clean NiAl(110) surface, C atom (bonded to O and Cr; one of 4 alike) of intact adsorbed Cr(CO)6, adsorbed at a surface density of 1.08 × 10¹⁴ per cm² by PBEsol ΔSCF on r2SCAN+rVV10 geometries (remark: its lab check passed, but had no case like this; at best metastable, as a reacted form is lower) → C 1s BE (vs. EF, one-point calibration to experiment) 286.33 eV
bare Ir(111), C atom (bonded to 3 H and Al, and to Ir of the surface) of intact adsorbed AlMe2Cl, coverage 0.98 per nm² by r2SCAN ΔSCF on r2SCAN+rVV10 geometries (remark: its lab check passed, but had no case like this; partly dissociated, with a bond stretched by over 18%) → C 1s BE (vs. EF, one-point calibration to experiment) 283.56 eV
Mo(110), with half a layer of O in threefold hollows (2×1), C atom (bonded to 3 H and Ga; one of 2 alike) of intact adsorbed GaMe3, coverage 0.89 per nm² by r2SCAN ΔSCF on r2SCAN+rVV10 geometries (remark: its lab check passed, but had no case like this; at best metastable, as a reacted form is lower) → C 1s BE (vs. EF, one-point calibration to experiment) 283.38 eV
silanol-terminated SiO2 (α-cristobalite, (101) face) with 4.9 single ≡Si–OH sites per nm², C atom (in C4H10AlO4; bonded to 3 H and O) of the adsorbed product of the step O-AlMe(OiPr)* + O3 → O-Al(OiPr)(OOOMe)* (earlier: AlMe2(OiPr) monomer binds at O-H and loses Me as CH4), adsorbed at a surface density of 0.61 × 10¹⁴ per cm² by HSE06 ΔSCF on r2SCAN+rVV10 geometries (remark: its lab check passed, but had no case like this; the product may have lower forms) → C 1s core-electron binding energy (CEBE) from the adsorbate-free substrate's vacuum level on a scale anchored to one measured line 292.70 eV
pristine am-InGaZnO4 surface, C atom (bonded to 2 H and 2 C) of intact adsorbed (3-dimethylaminopropyl)dimethylindium, adsorbed at a surface density of 0.86 × 10¹⁴ per cm² by HSE06 ΔSCF on r2SCAN+rVV10 geometries (remark: its lab check passed, but had no case like this; one small patch, and a learned potential made the glass; partly dissociated, with a bond stretched by over 18%; at best metastable, as a reacted form is lower) → C 1s core-electron binding energy (CEBE) from the adsorbate-free substrate's vacuum level on a scale anchored to one measured line 290.87 eV
β-Si3N4(0001) termination carrying 6.0 NH2 + 6.0 NH per nm², C atom (in C3H12HfN3; bonded to 3 H and N) of the adsorbed product of the step N-Hf(NH2)(NEtMe)2* + NH3 → N-Hf(NH2)2(NEtMe)* + HNEtMe (earlier: Hf(NEtMe)4 binds at N-H and loses NEtMe as HNEtMe, then NH3 replaces the grafted group's NEtMe with NH2, releasing HNEtMe), adsorbed at a surface density of 0.67 × 10¹⁴ per cm² by r2SCAN ΔSCF on r2SCAN+rVV10 geometries (remark: its lab check passed, but had no case like this; the product may have lower forms) → C 1s core-electron binding energy (CEBE) from the adsorbate-free substrate's vacuum level on a scale anchored to one measured line 289.47 eV
bare RuAl(110), C atom (in C11H22HfN3; bonded to H and 2 C, and to Al and Ru of the surface) of reacted HfCp(NMe2)3 (split into C11H22HfN3 (on Al and Ru) and H (on Ru)), coverage 1.00 per nm² by PBEsol ΔSCF on r2SCAN+rVV10 geometries (remark: its lab check passed, but had no case like this; other products may be lower) → C 1s BE (vs. EF, one-point calibration to experiment) 284.55 eV
clean (100) facet of the cubic polymorph of TaN (distorted structure), C atom (bonded to H and 2 C, and to Ta of the surface; C-C 1.49 Å, C-surface Ta 2.32 Å) of intact adsorbed pyridine, adsorbed at a surface density of 0.65 × 10¹⁴ per cm² by r2SCAN ΔSCF on r2SCAN+rVV10 geometries (remark: its lab check passed, but had no case like this; the thin slab distorts; the surface is metastable, as it has a lower form; the slab is probably too thin, so it may be 0.4 eV off) → C 1s BE (vs. EF, one-point calibration to experiment) 284.28 eV
HfO2(-111) (monoclinic, clean surface), C atom (in C5HF6O2; bonded to O and 2 C; one of 2 alike) of reacted hexafluoroacetylacetone (enol) (split into C5HF6O2 (on Hf) and H (on O)), adsorbed at a surface density of 0.76 × 10¹⁴ per cm² by r2SCAN ΔSCF on r2SCAN+rVV10 geometries (remark: its lab check passed, but had no case like this; other products may be lower; less sure, as electrons probably drifted into a level that the hole pulls down) → C 1s core-electron binding energy (CEBE) from the adsorbate-free substrate's vacuum level on a scale anchored to one measured line 292.91 eV
gaseous 1-dimethylamino-2-methyl-2-propanol (Hdmamp), C atom (bonded to 2 H, N and C), single molecule in vacuum by RPBE ΔSCF on r2SCAN+rVV10 geometries → vacuum-referenced C 1s core-level binding energy calibrated against one experimental peak 290.98 eV, XPS chemical shift of C 1s vs. C bonded to 4 H in CH4(g) 0.14 eV
(2×2)-O/Ru(0001) (0.25 ML, hcp hollow), C atom (in C2H5; bonded to 2 H and C, and to 2 Ru of the surface) of reacted RuCpEt(CO)2 (split into C7H5O2Ru (on Ru) and C2H5 (on Ru)), adsorbed at a surface density of 0.99 × 10¹⁴ per cm² by PBEsol ΔSCF on r2SCAN+rVV10 geometries (remark: its lab check passed, but had no case like this; other products may be lower) → C 1s BE (vs. EF, one-point calibration to experiment) 283.85 eV
gaseous triisopropoxyborane (B(OiPr)3), C atom (bonded to H, O and 2 C; one of 3 alike), single molecule in vacuum by PBEsol ΔSCF on r2SCAN+rVV10 geometries → vacuum-referenced C 1s core-level binding energy calibrated against one experimental peak 291.95 eV, XPS chemical shift of C 1s vs. C bonded to 4 H in CH4(g) 1.11 eV
gaseous ethoxytrimethylsilane (SiMe3(OEt)), C atom (bonded to 2 H, O and C), single molecule in vacuum by RPBE ΔSCF on r2SCAN+rVV10 geometries → vacuum-referenced C 1s core-level binding energy calibrated against one experimental peak 291.92 eV, XPS chemical shift of C 1s vs. C bonded to 4 H in CH4(g) 1.08 eV
hydroxylated α-Al2O3(0001), with 15.3 bridging OH per nm², C atom (bonded to 3 H and Al; one of 2 alike) of intact adsorbed AlMe2(OiPr), coverage 0.73 per nm² by PBEsol ΔSCF on r2SCAN+rVV10 geometries (remark: its lab check passed, but had no case like this) → C 1s core-electron binding energy (CEBE) from the adsorbate-free substrate's vacuum level on a scale anchored to one measured line 287.54 eV
hydrogen-passivated Si(100)-2×1 surface with a single H on every dimer atom, C atom (in C5H3F6O2; bonded to 2 C and O) of reacted hexafluoroacetylacetone (enol) (turned into C5H3F6O2 (with H from the slab, on Si)), adsorbed at a surface density of 0.85 × 10¹⁴ per cm² by r2SCAN ΔSCF on r2SCAN+rVV10 geometries (remark: its lab check passed, but had no case like this; other products may be lower) → C 1s core-electron binding energy (CEBE) from the adsorbate-free substrate's vacuum level on a scale anchored to one measured line 291.62 eV
pristine NiSi(010) in the Pnma setting with b as the smallest lattice parameter, C atom (in C8H13Pt; bonded to 3 H and Pt; C-Pt 2.06 Å) of reacted Pt(MeCp)Me3 (split into C8H13Pt (on Si) and CH3 (on Si)), adsorbed at a surface density of 0.89 × 10¹⁴ per cm² by RPBE ΔSCF on r2SCAN+rVV10 geometries (remark: its lab check passed, but had no case like this; the thin slab distorts; the surface is metastable, as it has a lower form; other products may be lower) → C 1s BE (vs. EF, one-point calibration to experiment) 284.13 eV
adsorbate-free (111) surface of CoSi2 with Si/Co/Si as its top three atomic layers, C atom (bonded to N and 3 C; C-N 1.49 Å, C-C 1.53 Å) of intact adsorbed SiH2(NHtBu)2, adsorbed at a surface density of 0.91 × 10¹⁴ per cm² by r2SCAN ΔSCF on r2SCAN+rVV10 geometries (remark: its lab check passed, but had no case like this; at best metastable, as a reacted form is lower; the hole is probably overscreened in this small cell) → C 1s BE (vs. EF, one-point calibration to experiment) 286.25 eV
bare TiN(100), C atom (in C3H7Cl2Si; bonded to 3 H and C) of reacted Si(nPr)Cl3 (split into C3H7Cl2Si (on Ti) and Cl (on Ti)), coverage 0.86 per nm² by r2SCAN ΔSCF on r2SCAN+rVV10 geometries (remark: its lab check passed, but had no case like this; other products may be lower) → C 1s BE (vs. EF, one-point calibration to experiment) 285.38 eV
In2O3(111) (bixbyite, hydroxylated, bridging OH: 3.4 nm⁻²), C atom (in C2H5S; bonded to 2 H, C and S) of reacted EtSH (split into C2H5S (on In) and H (on O)), adsorbed at a surface density of 0.56 × 10¹⁴ per cm² by HSE06 ΔSCF on r2SCAN+rVV10 geometries (remark: its lab check passed, but had no case like this; other products may be lower) → C 1s core-electron binding energy (CEBE) from the adsorbate-free substrate's vacuum level on a scale anchored to one measured line 289.57 eV
gaseous N-methylmethanimine (MeNCH2), C atom (bonded to 2 H and N), single molecule in vacuum by HSE06 ΔSCF on r2SCAN+rVV10 geometries → vacuum-referenced C 1s core-level binding energy calibrated against one experimental peak 291.91 eV, XPS chemical shift of C 1s vs. C bonded to 4 H in CH4(g) 1.07 eV
bare W(110) surface, C atom (in C8H22MoN4; bonded to 2 H and N, and to 3 W of the surface; one of 2 alike) of reacted Mo(NMe2)4 (split into C8H22MoN4 (on W) and 2 × H (on W)), adsorbed at a surface density of 0.88 × 10¹⁴ per cm² by RPBE ΔSCF on r2SCAN+rVV10 geometries (remark: its lab check passed, but had no case like this; other products may be lower) → C 1s BE (vs. EF, one-point calibration to experiment) 285.12 eV
bare Rh(111) surface, C atom (in C8H10O2Ru; bonded to 3 H and C; one of 2 alike) of the adsorbed product of the step Ru(dmbd)(CO)3 → Ru(dmbd)(CO)2* + CO* (dmbd = 2,3-dimethylbutadiene), adsorbed at a surface density of 1.01 × 10¹⁴ per cm² by r2SCAN ΔSCF on r2SCAN+rVV10 geometries (remark: its lab check passed, but had no case like this; the product may have lower forms; a charge-transfer final state, so the main line may lie higher) → C 1s BE (vs. EF, one-point calibration to experiment) 284.31 eV